Computed values

DD-RSH-CAM gives an oxygen interstitial (O_i) in La2Si2O7 (space group P1) a (2-/-) CTL above the VBM of 4.32 eV and a (2-/-) CTL below the CBM of 3.54 eV.

r2SCAN with HSE06 band edges gives Ge vacancy in Ca2GeSiN4 (space group I-4) (remark: further charges may be stable) a number of unpaired electrons in the +4 charge state of 0.00, a number of unpaired electrons in the +2 charge state of 0.00, a number of unpaired electrons in the -3 charge state of 1 and a number of unpaired electrons in the -4 charge state of 0.00.